DFT results

r²SCAN+rVV10 shifted to the HSE06 gap gives C10H8Cl2Cu2N2 (P21/c) a computed onset above band gap of 0.30 eV, an onset of direct absorption at 10 per μm of 2.27 eV, a direct absorption at 589 nm of 0.00 per μm and an efficiency of an ideal solar cell 0.5 μm thick by direct absorption of 14.4 %.

r2SCAN predicts that K3Ta3Si2O13 (P-62m) has a nearest neighbours (Si–O) of 1.61 Å, a nearest neighbours (Ta–O) of 1.95 Å and a nearest neighbours (K–O) of 2.68 Å.

r²SCAN+U+rVV10 predicts that Fe4(C2O4)(PO4)2·2H2O (P21/c) has an electrons per atom (filled shells, P 3p) of 1.0, a band centre from the valence band top (filled shells, P 3p) of -6.88 eV, an electrons per atom (filled shells, O 2p) of 5.0 and a band centre from the valence band top (filled shells, O 2p) of -4.99 eV.

r²SCAN+rVV10 gives K4La3CeTe8 (R-3m) a sizes of spin moments (with spin-orbit coupling, Ce) of 1.03 μB and a net spin moment (with spin-orbit coupling) of 0.99 μB per formula unit.